Task: estimate the RPBE at r2SCAN's lattice result for a N–W defect pair (N_{O}–W_{In}) in InGaZnO4 (#10) (Cs-symmetry configuration with q = +2, row-wise Ga–Zn order).
Answer: bond length r(N–W) in the defect centre 1.819 Å